Ag2BaS2 (space group P-3m1, no. 164), Ag_i center
functional: HSE
transition level above valence band (+1/0): 1.95 eV
transition level below conduction band (+1/0): 0.01 eV

β-BeO, Co_Be center
functional: r2SCAN with HSE06 band edges
transition level above valence band (+2/+1): 0.39 eV
transition level below conduction band (+2/+1): 8.74 eV
transition level above valence band (+1/0): 2.38 eV
transition level below conduction band (+1/0): 6.75 eV
transition level above valence band (0/-1): 6.25 eV
transition level below conduction band (0/-1): 2.89 eV

Ca2SiS4 (space group Pnma), (100) surface, ending in Ca over 2 S
functional: r²SCAN
calculated gap at face: 2.72 eV

Ba3SiI2 (space group Fddd), (111) surface, ending in Ba over I, from the bulk band edges
functional: HSE
electron affinity: 2.00 eV